First-principles data

- VCoB2 (I-4m2): vdW-DF-cx DOS within ~0.2 eV of EF 0.496 states/eV per atom
- Al1 In1 Se4 Zn1 (I-4): r²SCAN compression modulus 40 GPa